First-principles data

Task: estimate the HSE06 result for the (100) surface plane of MgMnCu2S4 [I-42m] (slab thickness = 13.3 Å) (remark: doubtful: it includes the strain energy of another functional's geometry).
Answer: surface energy 0.3 J/m2

Q: What does BEEF-vdW give for the (11-20) surface plane of CdHg3ZnTe5 [R3m] (slab thickness = 9.1 Å) (remark: doubtful: it includes the strain energy of another functional's geometry)?
A: The surface energy is 0.1 J/m2.

Q: What does PBEsol give for the (001) surface plane of TiPd2 [I4/mmm] (slab thickness = 4.3 Å)?
A: The surface energy is 2.0 J/m2.

Task: estimate the PBEsol result for the (10-10) surface plane of YNi4Ga2Al [R-3m] (slab thickness = 5.8 Å).
Answer: surface energy 1.9 J/m2

Task: estimate the r²SCAN+rVV10 result for the (001) surface of MnO2 [Fd-3m] (4.0 Å film) (remark: not the ground state).
Answer: surface energy 1.4 J/m2

Task: estimate the r²SCAN+rVV10 result for the (11-20) surface plane of Ta2NbVN4 [P-6m2] (slab thickness = 5.8 Å) (remark: doubtful: it includes the strain energy of another functional's geometry).
Answer: surface energy 3.4 J/m2

Q: What does PET-OMat-S (machine-learned potential) give for the (101) surface plane of ScVAu4 [P4/mmm] (slab thickness = 12.8 Å)?
A: The surface energy is 1.4 J/m2.

Task: estimate the HSE06 result for the (001) surface plane of Fr2HgF2Cl2 [I4/mmm] (slab thickness = 8.0 Å).
Answer: surface energy 0.0 J/m2

Task: estimate the vdW-DF3-opt2 result for the (11-20) surface plane of InGa4Bi [P6/mmm] (slab thickness = 11.8 Å) (remark: doubtful: it includes the strain energy of another functional's geometry).
Answer: surface energy 0.5 J/m2

Q: What does PET-OMat-S (machine-learned potential) give for the (10-10) surface plane of Ti2Al [P63/mmc] (slab thickness = 15.6 Å)?
A: The surface energy is 2.1 J/m2.

Task: estimate the r2SCAN result for the (10-10) surface plane of KCrS2 [P-3m1] (slab thickness = 6.2 Å).
Answer: surface energy 0.6 J/m2

Q: What does PBEsol give for the (110) surface plane of fluorite PaO2 (slab thickness = 7.6 Å)?
A: The surface energy is 1.4 J/m2.

Task: estimate the r²SCAN+rVV10 result for the (100) surface plane of Sr2ZnPAs [P21/m] (slab thickness = 14.1 Å).
Answer: surface energy 0.5 J/m2

Task: estimate the r2SCAN result for the (10-10) surface plane of Sc2InN [P63/mmc] (slab thickness = 5.6 Å).
Answer: surface energy 1.6 J/m2

Q: What does HISS give for the (100) surface of Cs2SnBr4I2 [I4/mmm] (7.9 Å film) (remark: doubtful: it includes the strain energy of another functional's geometry)?
A: The surface energy is 0.1 J/m2.

Task: estimate the HSE06 result for the (010) surface of Ge2SeTe [Cm] (8.1 Å film).
Answer: surface energy 0.2 J/m2

Task: estimate the HSE06 result for the (100) surface of BaYNO [Pca21] (3.6 Å film).
Answer: surface energy 0.8 J/m2

Q: What does r²SCAN+rVV10 give for the (100) surface plane of Cs2OsO2Cl4 [I4/mmm] (slab thickness = 10.8 Å)?
A: The surface energy is 0.2 J/m2.

Q: What does r2SCAN give for the (110) surface of Hf2Nb2Zn [I4/mmm] (4.7 Å film)?
A: The surface energy is 2.0 J/m2.

Q: What does HSEsol give for the (100) surface plane of CoTi2Si2 [P4/mbm] (slab thickness = 8.8 Å) (remark: doubtful: it includes the strain energy of another functional's geometry)?
A: The surface energy is 2.8 J/m2.

Task: estimate the CHGNet 0.3.0 (machine-learned potential) result for the (001) surface plane of FeCr2S4 [C2/m] (slab thickness = 5.1 Å).
Answer: surface energy 1.2 J/m2

Q: What does HSE06 give for the (11-20) surface plane of Rb4KH5 [R-3m] (slab thickness = 4.1 Å)?
A: The surface energy is 0.2 J/m2.

Q: What does AM05 give for the (010) surface plane of AgZnGaTe3 [Cm] (slab thickness = 8.7 Å) (remark: doubtful: it includes the strain energy of another functional's geometry)?
A: The surface energy is 0.3 J/m2.

Task: estimate the HSE06 result for the (100) surface plane of In4GaAs2Sb3 [Imm2] (slab thickness = 8.9 Å) (remark: doubtful: it includes the strain energy of another functional's geometry).
Answer: surface energy 0.4 J/m2